Relaxed structures from a DFT study of Cu on Ge's site at the Lomer edge dislocation in Ge (Fd-3m)

They can include metastable forms and reference structures, such as a clean host or a free molecule. Learned potentials proposed many of the starting structures, and made any amorphous part.

The defect in the dipole's cell (CuGe559, charge -1), relaxed in r2SCAN:
560
Lattice="19.962 -20.1924 -2.0262 19.9653 20.1924 1.9898 0 0 16.0607" pbc="T T T"
Ge 20.044 -18.034 -0.018
Ge 22.149 -16.589 -0.022
Ge 18.167 -16.547 -0.019
Ge 20.488 -12.264 -0.02
Ge 24.498 -12.266 -0.024
Ge 16.587 -12.204 -0.015
Ge 12.657 -12.082 -0.012
Ge 10.639 -10.766 -0.009
Ge 14.662 -10.757 -0.013
Ge 18.559 -10.783 -0.016
Ge 22.497 -10.813 -0.022
Ge 26.568 -10.844 -0.026
Ge 8.643 -6.777 -0.006
Ge 12.643 -6.767 -0.011
Ge 16.531 -6.582 -0.005
Ge 20.401 -6.472 -0.018
Ge 24.433 -6.443 -0.025
Ge 28.566 -6.316 -0.033
Ge 32.66 -6.308 -0.031
Ge 10.64 -5.476 -0.009
Ge 6.78 -5.268 -0.007
Ge 14.508 -5.256 -0.011
Ge 18.372 -5.022 -0.005
Ge 22.343 -5.016 -0.016
Ge 26.417 -4.964 -0.029
Ge 34.818 -4.958 -0.031
Ge 30.612 -4.776 -0.03
Ge 9.396 -1.311 -0.009
Ge 11.889 -1.309 -0.01
Ge 5.634 -0.823 -0.004
Ge 15.659 -0.809 -0.017
Ge 1.603 -0.747 -0.002
Ge 19.709 -0.738 -0.031
Ge 23.716 -0.707 0.002
Ge 37.491 -0.692 -0.036
Ge 27.825 -0.556 -0.021
Ge 33.386 -0.552 -0.032
Ge 19.682 -19.443 1.989
Ge 22.331 -15.154 1.986
Ge 18.352 -15.128 1.989
Ge 20.391 -13.694 1.987
Ge 24.422 -13.734 1.983
Ge 16.515 -13.577 1.992
Ge 10.642 -9.428 1.998
Ge 14.665 -9.413 1.994
Ge 18.563 -9.386 1.991
Ge 22.501 -9.357 1.984
Ge 26.57 -9.339 1.981
Ge 30.609 -9.337 1.978
Ge 8.624 -8.111 2.001
Ge 12.655 -8.1 1.996
Ge 16.592 -7.964 1.995
Ge 20.491 -7.904 1.989
Ge 24.504 -7.909 1.984
Ge 28.588 -7.828 1.98
Ge 10.645 -4.173 1.999
Ge 6.869 -3.905 2.001
Ge 14.426 -3.893 1.997
Ge 18.199 -3.578 2.006
Ge 22.187 -3.566 1.984
Ge 26.288 -3.508 1.972
Ge 34.95 -3.494 1.976
Ge 30.611 -3.239 1.976
Ge 8.871 -2.599 1.998
Ge 12.416 -2.597 1.999
Ge 5.19 -2.221 2.003
Ge 16.101 -2.201 1.994
Ge 20.097 -2.082 2.015
Ge 24.129 -2.101 2.027
Ge 37.148 -2.111 1.972
Ge 28.25 -1.976 1.983
Ge 32.978 -1.971 1.976
Ge 8.272 1.973 2.001
Ge 13.009 1.977 1.994
Ge 4.102 2.114 2.005
Ge 17.174 2.139 1.989
Ge 25.14 2.186 2.01
Ge 36.059 2.223 1.973
Ge 28.828 2.597 1.982
Ge 32.378 2.604 1.978
Ge 10.64 3.242 1.997
Ge 6.299 3.497 2.001
Ge 14.976 3.502 1.991
Ge 23.008 3.523 2.036
Ge 19.118 3.593 1.977
Ge 26.812 3.885 1.988
Ge 34.38 3.909 1.975
Ge 30.601 4.174 1.979
Ge 8.619 7.829 1.998
Ge 12.669 7.827 1.996
Ge 16.747 7.916 1.996
Ge 20.76 7.902 1.996
Ge 24.654 7.957 1.993
Ge 28.591 8.098 1.983
Ge 10.646 9.335 1.997
Ge 14.682 9.345 1.995
Ge 18.753 9.36 1.994
Ge 22.687 9.385 1.989
Ge 26.58 9.41 1.987
Ge 24.734 13.579 1.986
Ge 16.829 13.737 1.994
Ge 20.859 13.695 1.991
Ge 22.897 15.13 1.988
Ge 18.919 15.156 1.991
Ge 21.099 1.999 2.102
Ge 20.045 -18.034 3.997
Ge 22.149 -16.589 3.994
Ge 18.167 -16.547 3.996
Ge 20.488 -12.264 3.995
Ge 24.499 -12.266 3.991
Ge 16.587 -12.204 4
Ge 12.657 -12.083 4.002
Ge 14.662 -10.757 4
Ge 18.559 -10.784 3.997
Ge 22.498 -10.812 3.991
Ge 26.569 -10.844 3.989
Ge 8.643 -6.777 4.007
Ge 12.643 -6.767 4.003
Ge 16.529 -6.584 3.999
Ge 20.405 -6.468 3.993
Ge 24.432 -6.437 3.989
Ge 28.564 -6.312 3.988
Ge 32.659 -6.306 3.985
Ge 10.64 -5.477 4.006
Ge 6.779 -5.268 4.008
Ge 14.507 -5.257 4.002
Ge 18.369 -5.024 3.994
Ge 22.344 -5.007 3.991
Ge 26.417 -4.956 3.989
Ge 34.819 -4.958 3.984
Ge 30.612 -4.773 3.987
Ge 9.399 -1.31 4.005
Ge 11.893 -1.308 4.007
Ge 5.634 -0.822 4.011
Ge 15.664 -0.802 3.998
Ge 1.603 -0.747 4.013
Ge 23.638 -0.688 3.991
Ge 37.492 -0.692 3.979
Ge 19.779 -0.555 3.973
Ge 27.838 -0.564 3.99
Ge 33.387 -0.552 3.983
Ge 7.864 0.556 4.009
Ge 13.425 0.564 4.002
Ge 3.759 0.695 4.013
Ge 17.537 0.731 3.996
Cu 21.729 0.737 4.005
Ge 25.586 0.754 3.995
Ge 35.616 0.824 3.981
Ge 29.365 1.305 3.986
Ge 31.856 1.317 3.987
Ge 10.642 4.778 4.005
Ge 6.433 4.961 4.008
Ge 14.849 4.96 4.003
Ge 18.905 5.009 4.002
Ge 22.875 5.005 4.003
Ge 26.738 5.253 3.991
Ge 34.47 5.27 3.984
Ge 30.606 5.477 3.986
Ge 8.591 6.31 4.006
Ge 12.694 6.309 4.004
Ge 16.829 6.447 4.002
Ge 20.849 6.465 4
Ge 24.711 6.573 3.994
Ge 28.602 6.765 3.99
Ge 32.604 6.776 3.985
Ge 14.682 10.849 4.003
Ge 18.753 10.815 4.001
Ge 22.691 10.784 3.995
Ge 26.585 10.755 3.992
Ge 24.662 12.205 3.993
Ge 16.753 12.269 4.001
Ge 20.763 12.266 3.997
Ge 12.671 12.367 4.004
Ge 23.082 16.549 3.996
Ge 19.101 16.592 3.999
Ge 21.205 18.036 3.995
Ge 21.11 2.016 5.888
Ge 19.681 -19.443 6.005
Ge 22.331 -15.153 6.001
Ge 18.353 -15.128 6.004
Ge 20.391 -13.693 6.002
Ge 24.422 -13.734 5.998
Ge 16.515 -13.577 6.007
Ge 10.642 -9.428 6.012
Ge 14.666 -9.413 6.006
Ge 18.564 -9.386 6.004
Ge 22.501 -9.357 5.998
Ge 26.57 -9.338 5.996
Ge 30.609 -9.336 5.995
Ge 8.624 -8.111 6.014
Ge 12.655 -8.1 6.01
Ge 16.593 -7.963 6.003
Ge 20.491 -7.903 5.998
Ge 24.504 -7.909 5.995
Ge 28.588 -7.827 5.996
Ge 10.643 -4.175 6.013
Ge 6.869 -3.906 6.016
Ge 14.426 -3.892 6.008
Ge 18.205 -3.566 5.973
Ge 22.186 -3.561 5.994
Ge 26.288 -3.505 6.005
Ge 34.951 -3.494 5.991
Ge 30.612 -3.238 5.997
Ge 8.871 -2.599 6.012
Ge 12.416 -2.598 6.014
Ge 5.19 -2.221 6.019
Ge 16.101 -2.198 6.004
Ge 20.106 -2.063 5.961
Ge 24.128 -2.097 5.959
Ge 37.148 -2.111 5.987
Ge 28.252 -1.975 5.996
Ge 32.979 -1.971 5.991
Ge 8.273 1.973 6.017
Ge 13.011 1.977 6.011
Ge 4.103 2.114 6.02
Ge 17.181 2.141 6.006
Ge 25.135 2.19 5.979
Ge 36.059 2.223 5.989
Ge 28.828 2.597 5.991
Ge 32.378 2.604 5.995
Ge 10.642 3.241 6.013
Ge 6.3 3.497 6.016
Ge 14.979 3.502 6.014
Ge 23.009 3.542 5.984
Ge 19.125 3.598 6.03
Ge 26.811 3.884 5.993
Ge 34.381 3.908 5.992
Ge 30.6 4.173 5.993
Ge 8.619 7.83 6.014
Ge 12.669 7.828 6.012
Ge 16.746 7.917 6.008
Ge 20.76 7.903 6.002
Ge 24.654 7.957 5.997
Ge 28.591 8.098 5.996
Ge 10.646 9.336 6.013
Ge 14.682 9.345 6.01
Ge 18.753 9.36 6.008
Ge 22.687 9.385 6.001
Ge 26.579 9.41 5.998
Ge 30.604 9.426 5.994
Ge 24.734 13.578 6
Ge 16.829 13.737 6.009
Ge 20.859 13.695 6.005
Ge 22.897 15.13 6.003
Ge 18.919 15.156 6.006
Ge 20.045 -18.034 8.012
Ge 22.149 -16.589 8.009
Ge 18.167 -16.547 8.012
Ge 20.488 -12.264 8.01
Ge 24.498 -12.266 8.005
Ge 16.587 -12.204 8.014
Ge 12.658 -12.083 8.015
Ge 14.662 -10.757 8.013
Ge 18.559 -10.783 8.011
Ge 22.498 -10.813 8.005
Ge 26.568 -10.843 8.004
Ge 8.641 -6.781 8.024
Ge 12.643 -6.768 8.017
Ge 16.533 -6.577 7.999
Ge 20.401 -6.47 8.002
Ge 24.432 -6.441 8.003
Ge 28.565 -6.313 8.008
Ge 32.66 -6.306 8.002
Ge 10.639 -5.478 8.021
Ge 6.779 -5.27 8.023
Ge 14.508 -5.255 8.015
Ge 18.376 -5.013 7.988
Ge 22.343 -5.013 7.998
Ge 26.416 -4.962 8.006
Ge 34.819 -4.957 7.999
Ge 30.612 -4.775 8.002
Ge 9.396 -1.311 8.021
Ge 11.889 -1.309 8.022
Ge 5.634 -0.823 8.027
Ge 15.659 -0.807 8.014
Ge 1.603 -0.747 8.028
Ge 19.713 -0.729 8.012
Ge 23.714 -0.702 7.984
Ge 37.491 -0.692 7.995
Ge 27.825 -0.555 8.001
Ge 33.387 -0.553 7.998
Ge 7.862 0.556 8.024
Ge 13.423 0.558 8.017
Ge 3.758 0.694 8.028
Ge 17.541 0.704 8.003
Ge 21.581 0.801 7.996
Ge 25.59 0.816 8.001
Ge 35.615 0.824 7.996
Ge 29.359 1.312 8
Ge 31.852 1.314 8.001
Ge 10.642 4.778 8.021
Ge 6.433 4.961 8.024
Ge 14.848 4.964 8.019
Ge 18.897 5.04 8.016
Ge 22.874 5.01 7.987
Ge 26.737 5.252 7.998
Ge 34.47 5.271 7.999
Ge 30.606 5.476 8
Ge 8.591 6.31 8.022
Ge 12.693 6.311 8.022
Ge 16.818 6.462 8.024
Ge 20.853 6.476 8.013
Ge 24.712 6.575 7.997
Ge 28.601 6.764 8.002
Ge 32.603 6.777 7.998
Ge 14.681 10.85 8.018
Ge 18.753 10.816 8.015
Ge 22.691 10.784 8.007
Ge 26.585 10.755 8.004
Ge 24.662 12.205 8.007
Ge 16.753 12.27 8.017
Ge 20.763 12.266 8.012
Ge 12.671 12.368 8.019
Ge 23.082 16.549 8.011
Ge 19.101 16.591 8.014
Ge 21.206 18.036 8.01
Ge 19.681 -19.443 10.02
Ge 22.331 -15.153 10.017
Ge 18.353 -15.128 10.02
Ge 20.391 -13.692 10.017
Ge 24.422 -13.734 10.013
Ge 16.516 -13.576 10.022
Ge 10.641 -9.43 10.027
Ge 14.667 -9.41 10.016
Ge 18.562 -9.385 10.017
Ge 22.5 -9.358 10.012
Ge 26.57 -9.339 10.011
Ge 30.609 -9.336 10.012
Ge 8.621 -8.116 10.032
Ge 12.654 -8.1 10.025
Ge 16.595 -7.958 10.011
Ge 20.49 -7.903 10.012
Ge 24.502 -7.911 10.01
Ge 28.588 -7.829 10.012
Ge 10.64 -4.176 10.029
Ge 6.867 -3.907 10.03
Ge 14.421 -3.897 10.025
Ge 18.176 -3.626 10.013
Ge 22.161 -3.592 10.012
Ge 26.269 -3.495 10.009
Ge 34.949 -3.494 10.007
Ge 30.605 -3.238 10.009
Ge 8.868 -2.6 10.028
Ge 12.413 -2.601 10.029
Ge 5.189 -2.222 10.034
Ge 16.098 -2.21 10.019
Ge 20.055 -2.145 10.015
Ge 24.075 -2.1 10.004
Ge 37.147 -2.111 10.002
Ge 28.236 -1.966 10.01
Ge 32.976 -1.97 10.006
Ge 8.273 1.972 10.032
Ge 13.016 1.973 10.025
Ge 4.103 2.114 10.035
Ge 17.188 2.112 10.016
Ge 21.195 2.147 10.028
Ge 25.148 2.212 10.011
Ge 36.059 2.223 10.004
Ge 28.834 2.602 10.008
Ge 32.38 2.601 10.009
Ge 10.644 3.24 10.028
Ge 6.301 3.497 10.031
Ge 14.988 3.496 10.024
Ge 19.099 3.607 10.023
Ge 23.07 3.634 10.023
Ge 26.825 3.899 10.011
Ge 34.381 3.908 10.007
Ge 30.607 4.176 10.009
Ge 8.618 7.83 10.03
Ge 12.669 7.829 10.029
Ge 16.742 7.926 10.027
Ge 20.762 7.909 10.019
Ge 24.655 7.958 10.007
Ge 28.591 8.097 10.01
Ge 10.646 9.336 10.03
Ge 14.679 9.351 10.029
Ge 18.752 9.364 10.024
Ge 22.69 9.389 10.016
Ge 26.58 9.41 10.01
Ge 30.604 9.426 10.008
Ge 24.734 13.577 10.015
Ge 16.829 13.738 10.025
Ge 20.86 13.695 10.02
Ge 22.898 15.13 10.018
Ge 18.92 15.156 10.021
Ge 20.045 -18.034 12.027
Ge 22.149 -16.588 12.024
Ge 18.167 -16.547 12.027
Ge 20.487 -12.263 12.025
Ge 24.497 -12.266 12.021
Ge 16.587 -12.201 12.029
Ge 12.66 -12.078 12.032
Ge 10.64 -10.765 12.037
Ge 18.559 -10.78 12.027
Ge 22.496 -10.812 12.021
Ge 26.568 -10.844 12.018
Ge 14.667 -10.749 12.03
Ge 8.64 -6.781 12.038
Ge 12.64 -6.769 12.033
Ge 16.52 -6.599 12.027
Ge 20.397 -6.481 12.023
Ge 24.43 -6.447 12.019
Ge 28.558 -6.308 12.018
Ge 32.657 -6.305 12.017
Ge 10.636 -5.479 12.036
Ge 6.778 -5.269 12.038
Ge 14.505 -5.26 12.032
Ge 18.357 -5.049 12.023
Ge 22.34 -5.025 12.022
Ge 26.403 -4.953 12.019
Ge 34.817 -4.957 12.014
Ge 30.608 -4.773 12.017
Ge 9.396 -1.312 12.036
Ge 11.889 -1.31 12.036
Ge 5.633 -0.823 12.041
Ge 15.657 -0.817 12.029
Ge 1.603 -0.747 12.043
Ge 19.692 -0.744 12.023
Ge 23.726 -0.699 12.024
Ge 37.491 -0.692 12.01
Ge 27.825 -0.554 12.02
Ge 33.386 -0.553 12.014
Ge 7.862 0.555 12.039
Ge 13.424 0.556 12.032
Ge 3.758 0.694 12.043
Ge 17.533 0.699 12.027
Ge 21.573 0.752 12.027
Ge 25.596 0.825 12.024
Ge 35.615 0.825 12.011
Ge 29.359 1.313 12.017
Ge 31.852 1.314 12.017
Ge 10.644 4.777 12.036
Ge 6.433 4.96 12.039
Ge 14.854 4.956 12.032
Ge 18.909 5.034 12.03
Ge 22.895 5.051 12.031
Ge 26.743 5.259 12.021
Ge 34.471 5.271 12.015
Ge 30.611 5.479 12.017
Ge 8.592 6.31 12.037
Ge 12.697 6.307 12.034
Ge 16.823 6.458 12.033
Ge 20.855 6.486 12.031
Ge 24.73 6.601 12.026
Ge 28.607 6.768 12.02
Ge 32.607 6.781 12.015
Ge 26.58 10.746 12.024
Ge 18.755 10.816 12.032
Ge 22.693 10.783 12.026
Ge 14.679 10.854 12.034
Ge 24.664 12.204 12.024
Ge 16.754 12.27 12.032
Ge 20.764 12.266 12.028
Ge 12.67 12.37 12.035
Ge 23.082 16.549 12.026
Ge 19.1 16.591 12.029
Ge 21.205 18.036 12.026
Ge 19.681 -19.443 14.035
Ge 22.331 -15.153 14.032
Ge 18.352 -15.127 14.035
Ge 20.39 -13.692 14.032
Ge 24.421 -13.734 14.028
Ge 16.516 -13.575 14.037
Ge 10.642 -9.427 14.044
Ge 14.667 -9.411 14.042
Ge 18.562 -9.386 14.037
Ge 22.5 -9.359 14.03
Ge 26.571 -9.34 14.026
Ge 30.61 -9.339 14.022
Ge 8.624 -8.111 14.048
Ge 12.655 -8.099 14.042
Ge 16.594 -7.96 14.044
Ge 20.49 -7.905 14.035
Ge 24.503 -7.912 14.029
Ge 28.589 -7.83 14.023
Ge 10.64 -4.175 14.043
Ge 6.867 -3.907 14.046
Ge 14.421 -3.897 14.041
Ge 18.175 -3.63 14.032
Ge 22.16 -3.594 14.029
Ge 26.268 -3.496 14.029
Ge 34.949 -3.494 14.022
Ge 30.605 -3.237 14.025
Ge 8.868 -2.599 14.044
Ge 12.413 -2.601 14.044
Ge 5.189 -2.221 14.049
Ge 16.098 -2.212 14.038
Ge 20.053 -2.15 14.028
Ge 24.075 -2.102 14.041
Ge 37.147 -2.111 14.018
Ge 28.236 -1.967 14.03
Ge 32.976 -1.97 14.021
Ge 8.273 1.972 14.046
Ge 13.016 1.972 14.04
Ge 17.187 2.11 14.039
Ge 21.195 2.144 14.027
Ge 25.148 2.21 14.038
Ge 36.059 2.223 14.019
Ge 28.834 2.602 14.026
Ge 32.379 2.601 14.025
Ge 10.644 3.24 14.043
Ge 6.3 3.497 14.046
Ge 14.988 3.496 14.041
Ge 19.099 3.604 14.039
Ge 23.071 3.631 14.042
Ge 26.825 3.898 14.029
Ge 34.381 3.909 14.022
Ge 30.607 4.176 14.025
Ge 8.619 7.829 14.044
Ge 12.67 7.827 14.041
Ge 16.744 7.924 14.039
Ge 20.763 7.907 14.042
Ge 24.652 7.953 14.047
Ge 28.592 8.097 14.029
Ge 10.647 9.333 14.042
Ge 14.68 9.349 14.039
Ge 18.753 9.363 14.041
Ge 22.69 9.388 14.036
Ge 26.579 9.407 14.039
Ge 24.733 13.577 14.031
Ge 16.828 13.738 14.04
Ge 20.859 13.695 14.036
Ge 22.897 15.13 14.033
Ge 18.919 15.156 14.036
Ge 4.103 2.114 14.05
Ge 13.423 0.558 16.049
Ge 25.591 0.814 16.047
Ge 35.615 0.825 16.026
Ge 29.359 1.311 16.033
Ge 31.852 1.314 16.033
Ge 10.642 4.778 16.05
Ge 14.848 4.963 16.046
Ge 18.9 5.035 16.045
Ge 26.738 5.251 16.043
Ge 34.47 5.272 16.029
Ge 30.607 5.478 16.033
Ge 12.693 6.31 16.048
Ge 16.819 6.458 16.043
Ge 28.602 6.766 16.037
Ge 32.605 6.78 16.029
Ge 14.682 10.849 16.048
Ge 18.753 10.816 16.048
Ge 22.691 10.785 16.044
Ge 26.585 10.755 16.042
Ge 24.663 12.205 16.039
Ge 16.753 12.269 16.047
Ge 20.763 12.266 16.043
Ge 12.671 12.366 16.049
Ge 23.081 16.549 16.041
Ge 19.1 16.591 16.044
Ge 21.205 18.036 16.041
Ge 7.862 0.556 16.055
Ge 3.758 0.694 16.058
Ge 17.54 0.702 16.052
Ge 21.58 0.789 16.057
Ge 6.432 4.961 16.054
Ge 22.869 4.996 16.082
Ge 8.59 6.31 16.051
Ge 20.855 6.472 16.05
Ge 24.709 6.568 16.059
